Simulation summary

In$_{4}$GeO$_{4}$ [Cmc2$_{1}$] was studied in GGA-PBEsol, where its electron band mass equals 0.11 m_e. Within GGA-PBEsol, Au2Al [P63/mmc] is found to have a volume per atom of 16.3 Å3/atom. xenon [Fm$\bar{3}$m] was studied in r2SCAN+D3(BJ), where its modulus of rigidity (Hill average) equals 1.86 GPa, its polycrystalline Young's modulus (Hill) equals 4.61 GPa, its second-order elastic constant C$_{11}$ equals 4.44 GPa, its second-order elastic constant C$_{12}$ equals 2.23 GPa and its second-order elastic constant C$_{44}$ equals 2.63 GPa. thiourea (thiocarbamide) phase VI (pressurized to 4 GPa) was studied in r2SCAN+D3(BJ), where its electron band mass equals 1.64 m_e. Ag$_{2}$CdGeTe$_{3}$Se [Cm] was studied in GGA-PBEsol, where its modulus of rigidity (Hill average) equals 14.37 GPa, its polycrystalline Young's modulus (Hill) equals 39.11 GPa, its ν$_{VRH}$ equals 0.361, its longitudinal sound velocity v$_{l}$ (polycrystalline) equals 3.311 km s⁻¹, its transverse wave speed c$_{T}$ in a polycrystalline solid equals 1.545 km s⁻¹ and its Debye temperature from elastic constants equals 167.2 K. La$_{2}$Sc$_{3}$GaN$_{6}$ [Pm] (at the lattice parameters of Y$_{2}$Sc$_{3}$GaN$_{6}$) was studied in GW (G0W0@r2SCAN), where its calculated energy band gap equals 0.39 eV. Within PET-OMat-S (machine-learned potential), ScTiCu$_{2}$ [P4/mmm] is found to have a modulus of rigidity (Hill average) of 36.52 GPa, a polycrystalline Young's modulus (Hill) of 97.79 GPa, a second-order elastic constant C$_{11}$ of 126.5 GPa, a second-order elastic constant C$_{12}$ of 90.81 GPa, a second-order elastic constant C$_{13}$ of 83.42 GPa and a second-order elastic constant C$_{33}$ of 142.3 GPa. Ti$_{8}$SiGeC$_{4}$S$_{2}$ [Imm2] (pressurized to 8 GPa) was studied in WC, where its DOS near E$_{F}$ (about ±0.4 eV) equals 0.343 states/eV per atom.